When Sn6SiGe3 in R3m is calculated with PBEsol, the energy relative to the composition-weighted average of Sn$_3$Ge$_2$ and Sn$_3$Si$_2$ in their R3m forms is -0.638 meV atom⁻¹.